Q: What does r2SCAN give for the (110) face of Mg2Y3Au2AgIn (Amm2) (5.8 Å thick layer)?
A: The mean distance to the closest neighbouring atom is 2.833 Å, the film thickness t from the outermost nuclear positions is 4.869 Å and the smallest interatomic separation is 2.732 Å.

Q: What does r2SCAN give for a film, in (10-10) orientation, of Ca2Au6Sb (around 11 Å in thickness, indices relative to the ordered structure's axes, outermost Au exchanged for Pt)?
A: The DOS within ~0.2 eV of EF is 0.389 states/eV per atom.